Calculated properties

DFT (r2SCAN) gives the (211) surface of ScAu2 [I4/mmm] a surface energy of 1.5 J/m².

DFT (r2SCAN) predicts that Ca15MnS16 [Im-3m, No. 229] (remark: the magnetic order is undecided) has a total magnetic moment per atom of 0.2 μB per atom.

DFT (r2SCAN) gives Cu26Sb [Fm-3m] a total magnetic moment per atom of 0.0 μB per atom.

DFT (r2SCAN) gives TiSi31 [I-43m] a volume of 20 Å^3/atom.

r2SCAN+rVV10 predicts that a (0001)-oriented surface of GaHSiSr [P3m1, No. 156] (remark: may be polar) has a surface energy of 0.8 J/m².

DFT (r2SCAN) gives LaMg2Si2 [P4/mmm] a calculated density of 3.73 g/cm3, an E_compound − E_competing phases of -26 meV per atom, a cohesive energy of 3.86 eV/atom and a density of states at the Fermi level of 0.30 per eV per atom.

r2SCAN+rVV10 predicts that beta-molybdenum diboride [R-3m, No. 166] has a total magnetic moment per atom of 0.0 μB per atom.

r2SCAN+rVV10 predicts that a (1 1 0)-oriented surface of Cu2ZnZr [Fm-3m, No. 225] has a surface energy of 2.1 J/m².